DFT results

ThSi2 (I41/amd), (110) surface, 7.2 Å film; MACE-MPA-0 (machine-learned potential); surface energy 1.0 J/m²
Ru$_{2}$Al$_{3}$ (#139), Cd atom occupying an Al lattice site (next to 9 Al and 5 Ru), 1 in 27; PBE; density of states within about 0.4 eV of the Fermi level 0.353 states/eV per atom
alpha-CaF$_{2}$, La atom occupying a Ca lattice site, 1 in 8; LDA; lattice constant a 5.400 Å; mean distance from the doped site to its 8 nearest neighbours 2.425 Å; change in volume per atom 3.900 %
NbMoS$_{4}$ (#8); optB88-vdW; formation energy -1.2 eV per atom
B3 MgTe, neutral Te-site vacancy, 32-atom cell, Mg-rich; PET-OMat-S (machine-learned potential); formation energy 1.8 eV
In$_{3}$Ga$_{2}$AlN$_{6}$ (#8), neutral Ga-site vacancy (site 2 of 2), 36-atom cell; r²SCAN; net spin moment of the cell 3 μB; largest spin moment on one atom 0.556 μB
PtNiSi (P3m1); LDA; density of states within about 0.4 eV of the Fermi level 0.361 states/eV per atom
(001) TiO$_{2}$ surface (#62), 18.0 Å film; Buckingham (force field); surface energy 0.7 J/m²; vs observed: TiO2 (rutile, P42/mnm): mean surface energy = 2.2 J/m² (anhydrous surface)